DFT results

At the PBE level, V$_\text{C}$ (q = 0) in alpha-cristobalite-like CO$_2$ (24-atom cell) shows a total spin magnetic moment of the cell of 4 Bohr magnetons and a largest single-site spin moment (m$_{max}$) of 0.480 Bohr magnetons.
At the r2SCAN level, orthorhombic CoNiSi$_2$(0 1 0) (space group Pmn2$_1$, orthorhombic) (15.5 Å film) shows a surface energy γ of 2.85 J m⁻².
At the PBE+D3(BJ) level, Bi substituting for Te in tetradymite-type Sb2SeTe2 (space group R-3m) (1 in 14) shows a calculated energy gap between occupied and unoccupied states of 0.000 eV.
At the PBEsol level, Heusler TiAlRu$_2$ (space group Fm$\bar{3}$m, cubic) shows a formation energy of -0.73 eV per atom.